Crystal & System & Theory & Remark & Last normal stress before it first gives way [GPa] \\
\hline
interstitial C at the Σ3 (111)[1-10] symmetric tilt grain boundary in bcc Mo & one C atom per 0.17 nm² of boundary, pulled along its normal at 0 K with the lateral lattice held, 30-site bicrystal 4.5 Å across at its narrowest with boundaries 14 Å apart & RPBE & not checked against measurements & 29.9 \\